Relaxed structures from a DFT study of Cl on O's site next to Sc on Zr's site in ZrO2 (P21/c); at a 3-fold site of O

They can include metastable forms, forms that only their symmetry keeps from distorting, and reference structures, such as a clean host or a free molecule. Many lattices were held, and may come from another functional. Learned potentials proposed many of the starting structures, and made any amorphous part.

A supercell with the defect (1 Cl, 47 O, 1 Sc and 23 Zr atoms, charge +2), relaxed in r2SCAN:
72
Lattice="-6.0151 5.2249 5.2704 -6.0151 -5.2249 5.2704 3.43 0 10.5114" pbc="T T T"
O -3.492 0.918 3.4
Zr -1.807 -0.19 3.739
Zr -4.699 -2.848 4.17
Zr -4.683 2.384 4.199
O -2.991 -1.731 4.482
O -1.08 1.292 5.134
O -5.807 -1.278 5.382
O -0.705 -1.25 5.397
O -5.754 3.942 5.426
O -3.87 1.616 6.011
O -3.992 -3.478 6.147
Zr -2.135 2.793 6.322
Zr -2.285 -2.36 6.4
Zr -5.171 0.179 6.746
Zr 0.084 0.215 6.76
O -3.428 -0.866 7.166
O -6.677 -3.861 7.795
O -6.681 1.309 7.803
O -1.482 1.291 7.76
O -1.019 -1.366 8.008
O -6.203 -1.328 8.009
O -6.312 3.903 8.036
Cl -3.788 2.605 8.452
O -9.533 0.875 8.702
O 0.807 0.853 8.694
O -4.386 -4.494 8.842
O -4.273 0.992 8.822
Zr -2.493 -0.293 9.024
Zr -7.813 -0.246 8.995
Zr 2.542 -0.211 8.982
Zr -5.521 -2.82 9.424
Sc -5.985 2.414 9.525
O -3.786 -1.727 9.694
O -8.982 -1.725 9.775
O -1.992 1.258 10.412
O -7.27 1.215 10.478
O -6.604 -1.274 10.615
O -1.441 -1.278 10.636
O -4.831 1.852 11.237
O 0.333 1.748 11.297
O -4.793 -3.434 11.364
Zr -3.052 -2.387 11.636
Zr -3.056 2.733 11.728
Zr -5.934 0.239 12.008
Zr -0.811 0.214 12.048
Zr -11.186 0.2 12.094
O 0.869 -0.889 12.33
O -4.205 -0.812 12.289
O -4.21 4.344 12.257
O -9.375 -0.828 12.395
O -2.406 -3.892 13.029
O -2.41 1.334 13.07
O -7.539 1.366 13.07
O -7.029 -1.331 13.233
O -1.931 -1.354 13.278
O -1.91 3.863 13.274
O -5.207 0.892 13.916
Zr -8.512 -0.033 14.193
Zr -3.504 -0.231 14.254
Zr -6.406 -2.846 14.654
Zr -6.328 2.408 14.711
O -4.716 -1.722 14.962
O -4.625 3.48 14.973
O -2.852 -3.972 15.667
O -7.938 1.314 15.689
O -2.833 1.256 15.677
O -7.77 -1.28 15.818
O -5.621 1.696 16.6
Zr -3.948 -2.408 16.883
Zr -3.919 2.827 16.92
Zr -6.864 0.21 17.321
O -5.161 -0.922 17.611

A supercell with the defect (1 Cl, 47 O, 1 Sc and 23 Zr atoms, charge +2), relaxed in HSE06:
72
Lattice="-6.0151 5.2249 5.2704 -6.0151 -5.2249 5.2704 3.43 0 10.5114" pbc="T T T"
O -3.48 0.939 3.383
Zr -1.813 -0.184 3.739
Zr -4.694 -2.846 4.173
Zr -4.679 2.384 4.203
O -3.002 -1.71 4.501
O -1.076 1.298 5.132
O -5.823 -1.279 5.387
O -0.715 -1.247 5.405
O -5.764 3.942 5.434
O -3.869 1.608 6.003
O -3.985 -3.482 6.125
Zr -2.147 2.806 6.324
Zr -2.292 -2.355 6.399
Zr -5.173 0.173 6.738
Zr 0.081 0.222 6.766
O -3.438 -0.88 7.183
O -6.667 -3.859 7.788
O -6.665 1.309 7.796
O -1.477 1.295 7.758
O -1.031 -1.365 8.018
O -6.217 -1.325 8.011
O -6.319 3.911 8.043
Cl -3.793 2.566 8.457
O -9.521 0.896 8.682
O 0.817 0.876 8.675
O -4.37 -4.46 8.814
O -4.252 0.997 8.799
Zr -2.491 -0.305 9.03
Zr -7.818 -0.246 8.994
Zr 2.537 -0.21 8.981
Zr -5.524 -2.819 9.427
Sc -5.991 2.421 9.529
O -3.793 -1.715 9.715
O -8.993 -1.708 9.792
O -1.979 1.254 10.409
O -7.263 1.217 10.474
O -6.615 -1.274 10.619
O -1.451 -1.282 10.646
O -4.819 1.839 11.216
O -4.781 -3.458 11.342
O 0.344 1.728 11.278
Zr -3.056 -2.39 11.635
Zr -3.06 2.736 11.737
Zr -5.931 0.243 12.004
Zr -11.174 0.205 12.095
Zr -0.806 0.214 12.051
O -4.222 -0.835 12.31
O -4.229 4.323 12.283
O 0.855 -0.908 12.355
O -9.38 -0.83 12.41
O -2.394 -3.895 13.023
O -2.397 1.332 13.062
O -7.527 1.367 13.064
O -7.037 -1.326 13.238
O -1.946 -1.354 13.286
O -1.924 3.865 13.282
O -5.189 0.92 13.889
Zr -3.513 -0.234 14.25
Zr -8.51 -0.022 14.179
Zr -6.407 -2.849 14.654
Zr -6.319 2.406 14.716
O -4.737 -1.697 14.985
O -4.639 3.505 14.998
O -2.841 -3.968 15.658
O -7.92 1.314 15.682
O -2.821 1.255 15.669
O -7.804 -1.279 15.819
O -5.601 1.676 16.579
Zr -3.957 -2.407 16.881
Zr -3.918 2.833 16.92
Zr -6.857 0.216 17.325
O -5.177 -0.942 17.634

A supercell with the defect (1 Cl, 47 O, 1 Sc and 23 Zr atoms, charge +2), relaxed in PBEsol:
72
Lattice="-6.0151 5.2249 5.2704 -6.0151 -5.2249 5.2704 3.43 0 10.5114" pbc="T T T"
O -3.476 0.934 3.387
Zr -1.808 -0.202 3.741
Zr -4.703 -2.854 4.172
Zr -4.681 2.374 4.205
O -3.003 -1.719 4.495
O -1.074 1.288 5.135
O -5.813 -1.278 5.386
O -0.701 -1.256 5.396
O -5.761 3.945 5.428
O -3.854 1.593 5.995
O -3.976 -3.501 6.129
Zr -2.118 2.785 6.317
Zr -2.278 -2.355 6.397
Zr -5.19 -5.007 6.82
Zr -5.17 0.187 6.755
Zr 0.086 0.215 6.766
O -3.442 -0.887 7.177
O -6.679 -3.858 7.794
O -6.684 1.309 7.799
O -1.478 1.288 7.761
O -1.03 -1.365 8.01
O -6.212 -1.329 8.011
O -6.315 3.906 8.035
Cl -3.787 2.652 8.373
O -9.523 0.888 8.692
O 0.817 0.864 8.686
O -4.373 -4.469 8.82
O -4.267 1.006 8.795
Zr -7.811 -0.252 8.997
Zr -2.508 -0.287 9.025
Zr 2.545 -0.221 8.984
Zr -5.518 -2.825 9.427
Sc -5.962 2.399 9.516
O -3.796 -1.714 9.711
O -8.993 -1.71 9.795
O -1.99 1.268 10.411
O -7.257 1.215 10.474
O -6.605 -1.275 10.618
O -1.448 -1.271 10.639
O -4.814 1.846 11.226
O 0.342 1.737 11.285
O -4.782 -3.448 11.355
Zr -3.048 -2.377 11.638
Zr -3.045 2.737 11.735
Zr -0.809 0.221 12.048
Zr -5.931 0.251 12.009
O 0.857 -0.902 12.346
O -4.216 -0.823 12.306
O -4.217 4.33 12.278
O -9.399 -0.851 12.421
O -2.403 -3.892 13.03
O -2.401 1.331 13.072
O -7.536 1.361 13.066
O -7.035 -1.33 13.232
O -1.936 -1.354 13.283
O -1.911 3.862 13.281
O -5.197 0.909 13.906
Zr -8.507 -0.037 14.198
Zr -3.504 -0.235 14.257
Zr -6.409 -2.854 14.652
Zr -6.335 2.408 14.711
O -4.73 -1.707 14.974
O -4.64 3.493 14.989
O -2.853 -3.968 15.667
O -7.937 1.318 15.688
O -2.828 1.259 15.679
O -7.775 -1.273 15.825
O -5.617 1.69 16.591
Zr -3.952 -2.394 16.883
Zr -3.92 2.831 16.921
Zr -6.866 0.222 17.323
O -5.174 -0.931 17.626

A supercell with the defect (1 Cl, 47 O, 1 Sc and 23 Zr atoms, charge +2), relaxed in RPBE:
72
Lattice="-6.0151 5.2249 5.2704 -6.0151 -5.2249 5.2704 3.43 0 10.5114" pbc="T T T"
O -3.502 0.898 3.414
Zr -1.807 -0.196 3.738
Zr -4.701 -2.854 4.172
Zr -4.684 2.38 4.197
O -2.978 -1.754 4.461
O -1.085 1.284 5.133
O -5.792 -1.275 5.38
O -0.695 -1.249 5.396
O -5.742 3.945 5.421
O -3.868 1.618 6.013
O -3.998 -3.474 6.172
Zr -2.122 2.784 6.315
Zr -2.281 -2.359 6.403
Zr -5.172 0.188 6.751
Zr 0.089 0.212 6.758
O -3.42 -0.854 7.148
O -6.687 -3.858 7.799
O -6.696 1.31 7.804
O -1.485 1.29 7.758
O -1.008 -1.369 8.002
O -6.191 -1.332 8.007
O -6.306 3.897 8.032
Cl -3.784 2.638 8.436
O 0.792 0.822 8.722
O -9.546 0.854 8.723
O -4.289 0.988 8.846
O -4.404 -4.529 8.877
Zr -2.494 -0.288 9.02
Zr -7.808 -0.247 8.994
Zr 2.546 -0.214 8.982
Zr -5.516 -2.826 9.423
Sc -5.978 2.407 9.527
O -3.771 -1.749 9.669
O -8.97 -1.74 9.754
O -2.003 1.261 10.414
O -7.276 1.208 10.484
O -6.59 -1.273 10.61
O -1.43 -1.273 10.629
O 0.315 1.78 11.32
O -4.841 1.872 11.268
O -4.809 -3.406 11.393
Zr -3.048 -2.382 11.638
Zr -3.051 2.738 11.726
Zr -5.935 0.24 12.013
Zr -0.812 0.22 12.043
Zr -11.2 0.202 12.095
O -4.186 4.372 12.226
O 0.888 -0.859 12.296
O -4.185 -0.784 12.264
O -9.378 -0.832 12.39
O -2.418 -3.887 13.038
O -2.42 1.339 13.076
O -7.554 1.366 13.076
O -7.021 -1.336 13.227
O -1.915 -1.357 13.273
O -1.895 3.862 13.269
O -5.228 0.857 13.948
Zr -8.518 -0.042 14.206
Zr -3.497 -0.234 14.255
Zr -6.405 -2.847 14.651
Zr -6.332 2.405 14.71
O -4.691 -1.753 14.931
O -4.605 3.446 14.938
O -2.864 -3.975 15.675
O -7.953 1.31 15.698
O -2.843 1.254 15.683
O -7.751 -1.281 15.814
O -5.639 1.722 16.624
Zr -3.943 -2.402 16.882
Zr -3.919 2.827 16.916
Zr -6.868 0.21 17.32
O -5.145 -0.896 17.582
